- trigonal Pt-Cu compound PtCu2 [P-3m1], +1% biaxial strain in the (0001) plane: PET-MAD-S 1.6 (machine-learned potential) ΔE vs. the undeformed cell 2.572 meV atom⁻¹, average in-plane stress (tensile positive) 3.092 GPa
- hexagonal InN, -2.25% biaxial strain in the (11-20) plane: DFT (PBEsol) a-axis length 3.499 Å, lattice parameter c 5.588 Å, density 7.066 g/cm^3, nearest-neighbor distance averaged over all atoms 2.141 Å, shortest In nearest-neighbour distance 2.141 Å, longest In–neighbour distance in the first coordination sphere 2.148 Å [expt.: unstrained InN (wurtzite, P63mc): a = 3.54 Å (298 K), density 6810 kg/m³ (300 K)]
- In3GaS4 (indium gallium sulfide), two-dimensional crystal, +1% biaxial strain in its plane: DFT (PBEsol) (remark: doubtful) hole eff. mass (directional harmonic avg.) 9.065 m0
- monoclinic CSi2O6 [C2]: DFT (r2SCAN) bulk modulus B0 90 GPa
- GeBiSbTe4, two-dimensional crystal, +1% uniaxial strain in its plane, at right angles to a shortest lattice vector: DFT (LDA) (remark: doubtful) electron affinity (EA) 5.28 eV
- dhcp Au, +1.5% uniaxial strain along [0001], other dimensions held: RPBE mean carrier speed at the Fermi energy 13.40 10⁵ m/s
- trigonal HfVS4 (hafnium vanadium sulfide) [P-3m1]: PW91 density of states N(E) averaged over approximately EF ± 0.4 eV 0.399 states/eV per atom, spin polarization around the Fermi energy 69.56 %, highest spin moment of any atom 1.067 Bohr magnetons
- trigonal ScIn2YN4 (scandium indium yttrium nitride) [P3m1], +3% biaxial strain in the (11-20) plane: DFT (r2SCAN) (remark: doubtful) ΔE vs. the undeformed cell 14.62 meV atom⁻¹
- monoclinic PtPd2NiSi4 (platinum palladium nickel silicide) [Pm]: DFT (PBEsol) shortest Ni nearest-neighbour distance 2.346 Å, longest Ni–neighbour distance in the first coordination sphere 2.824 Å
- BaSr2Sn3O6 [C2], -3.6% biaxial strain in the (001) plane: DFT (LDA) atomic volume 16.0 Å³/atom
- orthorhombic GaAl2As3 (gallium aluminum arsenide) [Imm2], at 4.5 GPa: DFT (PBEsol) a-axis length 3.941 Å, b-axis length 11.82 Å, lattice parameter c 5.568 Å, density 4.462 g/cm^3, nearest-neighbor distance averaged over all atoms 2.411 Å, shortest As nearest-neighbour distance 2.409 Å
- cubic Li-Ir-In compound LiIrIn2 [Fm-3m]: LDA+SOC calculated energy gap 0.00 eV
- tetragonal FeReO5 (iron rhenium oxide) [P4/n]: PBE+U formation energy from the elements -1.81 eV per atom
- trigonal Hg6SeS2Te3 [P31m]: DFT (PBE) (remark: doubtful: it includes the strain energy of another functional's geometry) formation energy from the elements -0.15 eV per atom
- monoclinic Co-Ag-Pd compound Co2AgPd [P2/m], -0.5% uniaxial strain along [001]: DFT (PBEsol) longest Ag–neighbour distance in the first coordination sphere 2.662 Å, average lateral strain 0.176 %
- CrNiTe2 [P-3m1], -1.5% uniaxial strain along [11-20]: DFT (PBE) atomic volume 20.6 Å³/atom
- InGaAl2Sb4 [P-4m2]: PW91 hole eff. mass (directional harmonic avg.) 0.059 m0
- trigonal GeSn2 [P-3m1], at 4.5 GPa: GFN1-xTB (tight binding) atomic volume 28.3 Å³/atom
- hexagonal SnMoSe4 (tin molybdenum selenide) [P-6m2]: PBE+D3(BJ) formation energy from the elements -0.29 eV per atom
- Ti6CN5 [C2/m], +2.25% biaxial strain in the (100) plane: PET-OMat-S (machine-learned potential) ΔE vs. the undeformed cell 15.60 meV atom⁻¹, average in-plane stress (tensile positive) 11.24 GPa
- rhombohedral Nb-W-Al compound NbWAl10 [R-3], +2% uniaxial strain along [0001], other dimensions held: rSCAN density of states N(E) averaged over approximately EF ± 0.4 eV 0.211 states/eV per atom
- monoclinic NbW3Se4Te4 [Pm], +1.5% shear strain between [010] and [100]: r2SCAN+rVV10 (remark: doubtful) density of states N(E) averaged over approximately EF ± 0.4 eV 0.298 states/eV per atom
- trigonal Pb6SeTe5 [P-3m1], -2% uniaxial strain along [11-20]: DFT (PBEsol) calculated Eg (direct) 0.537 eV
- orthorhombic RuCoNiSi6 (ruthenium cobalt nickel silicide) [Imm2]: DFT (PBE) density of states N(E) averaged over approximately EF ± 0.2 eV 0.347 states/eV per atom